Simulation summary

formula	space group	method	CIELAB lightness	colour parameter a*	CIE b*	CIELAB chroma
TiCoCuGa	F-43m	r2SCAN meta-GGA	73	1	2	2
In8Sn3	C2/m	r2SCAN meta-GGA	94	0.00	-1	1
La3CS2	C2/c	r2SCAN meta-GGA	56	-2	4	5
ScRu6Al5	Immm	r2SCAN meta-GGA	65	13	-4	13
Sc3Mg7	C2/m	r2SCAN meta-GGA	82	1	1	2
Pd6In2B	P4/mmm	r2SCAN meta-GGA	82	2	7	7
MnCoNiIn	F-43m	r2SCAN meta-GGA	78	1	12	12
BaNi4Bi12	Im-3	r2SCAN+rVV10	82	4	0.00	4
ZrTa5Mo6	Immm	r2SCAN meta-GGA	76	2	2	3
Mg3InGa	P21/m	r2SCAN meta-GGA	94	0.00	-1	1
La3B2N4	Immm	r2SCAN meta-GGA	53	-2	-3	3
Sr3Zn2Al3	Cmcm	r2SCAN meta-GGA	77	1	0.00	1
La2Ag3Au4	Fmmm	r2SCAN meta-GGA	78	2	8	8
Sc2PdGe3	Cm	r2SCAN meta-GGA	79	-2	3	3
CsK2Ag2Cl7	I4/mmm	r2SCAN+rVV10	30	27	29	39
Fe6CoRh	P4/mmm	r2SCAN meta-GGA	81	-1	5	5